crystal & symmetry & theory & relative energy taking the Cm atomic ordering with 44% unlike-species pairs as zero [meV atom⁻¹] \\
\hline
Cd$_2$SSe & Cm & Stillinger-Weber (force field) & 0.664 \\